Simulation summary

bare (110) face of NiAl, surface Ni atom (bonded to 6 Al and 4 Ni, and to Cl of the adsorbate; 0.2 Å below the adsorbate-free surface's top heavy atom; one of 2 alike) beside reacted MoOCl4 (split into Cl3MoO (on Al and Ni) and Cl (on Al and Ni)), coverage 1.08 per nm² by r2SCAN+rVV10 (remark: other products may be lower) => shortest Ni-Al bond distance 2.34 Å, max. Ni-Al bond distance 2.64 Å, smallest bonded Ni–Ni distance 2.68 Å, largest bonded Ni–Ni distance 3.03 Å, length of the Ni-Cl bond to the adsorbed species 2.43 Å